With SCAN+rVV10, we obtain for a neutral H vacancy in SrH2S2 [P-3m1] (45-atom cell) a net spin magnetisation per cell of 0.999 Bohr magnetons.
With TASK, we obtain for a Sb-for-Po substitution in tetragonal NaLiPo [P4/nmm, tetragonal] (1 in every 8 substituted) (remark: doubtful) a net spin magnetisation per cell of 0.276 Bohr magnetons and a maximum spin magnetic moment on a single atom of 0.090 Bohr magnetons.
Calculations on an Au-for-Mg substitution (site 1 of 2) in triclinic MgS2O7 [P-1, triclinic] (1 in every 4 substituted) with DFT (PBEsol) yield a net spin magnetisation per cell of 1 Bohr magnetons and a maximum spin magnetic moment on a single atom of 0.555 Bohr magnetons.
Calculations on a Ti-for-Mg substitution in bridgmanite (MgSiO3) [Pnma, orthorhombic] (1 in every 8 substituted) with MVS yield a net spin magnetisation per cell of 2.001 Bohr magnetons and a maximum spin magnetic moment on a single atom of 1.634 Bohr magnetons.
With DFT (PBEsol), we obtain for a neutral F vacancy (next to 2 Li and 1 Mn) in monoclinic Li2MnF5 [C2/c, monoclinic] (supercell size: 32 atoms) a net spin magnetisation per cell of 0.998 Bohr magnetons and a maximum spin magnetic moment on a single atom of 4.071 Bohr magnetons.
Calculations on a neutral Sb vacancy (site 1 of 3) in trigonal InAl5P3Sb3 [P3m1, trigonal] (supercell size: 48 atoms) with r2SCAN meta-GGA (remark: doubtful) yield a net spin magnetisation per cell of 1 Bohr magnetons.
With PBEsol+D3(BJ), we obtain for an As-for-S substitution (next to 4 Mg) in trigonal Mg3Cd3S2Se4 [P3m1, trigonal] (1 in every 8 substituted) a net spin magnetisation per cell of 1 Bohr magnetons and a maximum spin magnetic moment on a single atom of 0.279 Bohr magnetons.
Calculations on a neutral Ar interstitial in monoclinic CaMnGe2O7 [C2, monoclinic] (supercell size: 33 atoms) with DFT (PBEsol) yield a net spin magnetisation per cell of 9 Bohr magnetons and a maximum spin magnetic moment on a single atom of 2.509 Bohr magnetons.
Calculations on an Al-for-vanadium substitution in orthorhombic TiVO4 [Pca21, orthorhombic] (1 in every 8 substituted) with DFT (PBEsol) yield a net spin magnetisation per cell of 6 Bohr magnetons and a maximum spin magnetic moment on a single atom of 0.698 Bohr magnetons.
With r2SCAN meta-GGA, we obtain for a neutral P vacancy (8-fold site) in orthorhombic Ba2MgP2 [Cmc21, orthorhombic] (supercell size: 30 atoms) (remark: doubtful: the moment doesn't fit the electron count, so bands are partly filled on this k-mesh) a net spin magnetisation per cell of 0.833 Bohr magnetons and a maximum spin magnetic moment on a single atom of 0.079 Bohr magnetons.
With SCAN+rVV10, we obtain for a Fe-for-Ir substitution in half-Heusler ZrIrAs [F-43m, cubic] (1 in every 8 substituted) a net spin magnetisation per cell of 0.999 Bohr magnetons and a maximum spin magnetic moment on a single atom of 1.167 Bohr magnetons.
Calculations on a neutral Cu interstitial in tetragonal CaRuO4 [I41, tetragonal] (supercell size: 24 atoms) with r2SCAN meta-GGA yield a net spin magnetisation per cell of 1 Bohr magnetons and a maximum spin magnetic moment on a single atom of 0.890 Bohr magnetons.
Calculations on Cl substituting for O (site 3 of 4) in Na2Ca2C3O9 [Amm2] (11.1% Cl) with DFT (PBEsol) yield a net spin magnetisation per cell of 1 Bohr magnetons and a maximum spin magnetic moment on a single atom of 0.207 Bohr magnetons.
With r²SCANh, we obtain for As substituting for S in NaIrS2 [R-3m] (1 in 26) a net spin magnetisation per cell of 1 Bohr magnetons and a maximum spin magnetic moment on a single atom of 0.190 Bohr magnetons.
Calculations on a Ga-for-Ge substitution in trigonal SrAl2Ge2O8 [P-3, trigonal] (12.5% Ga doping) with DFT (PBEsol) yield a net spin magnetisation per cell of 1 Bohr magnetons and a maximum spin magnetic moment on a single atom of 0.513 Bohr magnetons.
Calculations on a neutral C-on-Cl antisite (site 1 of 3) in Sr6CSeCl6 [P4/mmm] (28-atom cell) with r2SCAN meta-GGA yield a net spin magnetisation per cell of 2.998 Bohr magnetons.
Calculations on Cl substituting for S (site 1 of 4) in Zr2TiVS8 [P-3m1] (1 in 24) with r²SCAN+D3(BJ) yield a net spin magnetisation per cell of 4 Bohr magnetons.
With DFT (PBEsol), we obtain for N substituting for O (next to 1 Cd and 5 Mg) in Mg3CdO4 [Cmmm] (1 in 16) a net spin magnetisation per cell of 1 Bohr magnetons and a maximum spin magnetic moment on a single atom of 0.457 Bohr magnetons.
With DFT-LDA, we obtain for a neutral La vacancy in rhombohedral LaF2I [R-3m, rhombohedral] (supercell size: 32 atoms) (remark: doubtful) a net spin magnetisation per cell of 0.000 Bohr magnetons and a maximum spin magnetic moment on a single atom of 0.000 Bohr magnetons.
With r²SCAN+rVV10, we obtain for a neutral I vacancy in tetragonal Tl2SeI4 [I4/mmm, tetragonal] (supercell size: 28 atoms) a net spin magnetisation per cell of 1 Bohr magnetons and a maximum spin magnetic moment on a single atom of 0.510 Bohr magnetons.
With r2SCAN meta-GGA, we obtain for W substituting for Li in LiNbO2 [P63/mmc] (1 in 8) a net spin magnetisation per cell of 1 Bohr magnetons.
Calculations on a neutral Bi vacancy in monoclinic Sr2AlBiO6 [P21/c, monoclinic] (supercell size: 40 atoms) with N12 yield a net spin magnetisation per cell of 5.002 Bohr magnetons and a maximum spin magnetic moment on a single atom of 0.613 Bohr magnetons.
With r²SCAN+D3(BJ)-ATM, we obtain for a Be-for-Sn substitution in ilmenite-type CdSnO3 (1 in every 8 substituted) a net spin magnetisation per cell of 2 Bohr magnetons and a maximum spin magnetic moment on a single atom of 0.538 Bohr magnetons.
Calculations on a neutral H interstitial in monoclinic Ca5CoO6 [C2/m, monoclinic] (supercell size: 36 atoms) with SOGGA11 yield a net spin magnetisation per cell of 8.001 Bohr magnetons and a maximum spin magnetic moment on a single atom of 2.507 Bohr magnetons.
Calculations on a neutral O vacancy (site 3 of 4) in Rb4CuSi2O7 [P-1] (28-atom cell) with r2SCAN meta-GGA yield a net spin magnetisation per cell of 2 Bohr magnetons and a maximum spin magnetic moment on a single atom of 0.620 Bohr magnetons.
Calculations on a Li-for-Ga substitution in wolframite-type GaTaO4 [P2/c, monoclinic] (1 in every 4 substituted) with DFT (PBEsol) yield a net spin magnetisation per cell of 2 Bohr magnetons and a maximum spin magnetic moment on a single atom of 0.207 Bohr magnetons.
With DFT-LDA, we obtain for a Fe-for-Pt substitution in tetragonal K3PtH5 [P4/mbm, tetragonal] (1 in every 4 substituted) a net spin magnetisation per cell of 2 Bohr magnetons and a maximum spin magnetic moment on a single atom of 1.966 Bohr magnetons.
With r²SCAN+D3(BJ), we obtain for a N-for-O substitution (6-fold site) in tetragonal SrTiO3 (1 in every 24 substituted) a net spin magnetisation per cell of 1 Bohr magnetons and a maximum spin magnetic moment on a single atom of 0.555 Bohr magnetons.
Calculations on an As-for-Se substitution in orthorhombic CsHg2InSe4 [I222, orthorhombic] (1 in every 16 substituted) with r²SCAN+D4 yield a net spin magnetisation per cell of 1 Bohr magnetons and a maximum spin magnetic moment on a single atom of 0.475 Bohr magnetons.
With EV93, we obtain for P substituting for O in delafossite AgAlO2 [R-3m] (1 in 26) a net spin magnetisation per cell of 0.997 Bohr magnetons and a maximum spin magnetic moment on a single atom of 0.305 Bohr magnetons.
Calculations on a neutral Pt vacancy in cubic CmPt2 [Fd-3m, cubic] (supercell size: 24 atoms) with DFT (PBEsol) yield a net spin magnetisation per cell of 55.6 Bohr magnetons and a maximum spin magnetic moment on a single atom of 6.702 Bohr magnetons.
With HSE06 hybrid DFT, we obtain for a neutral Cr vacancy (site 3 of 3) in monoclinic CsCr5S8 [C2/m, monoclinic] (supercell size: 28 atoms) (remark: not the ground state; doubtful: a reported test of magnetic order or of stability may not show what is said of it) a net spin magnetisation per cell of 24 Bohr magnetons and a maximum spin magnetic moment on a single atom of 2.952 Bohr magnetons.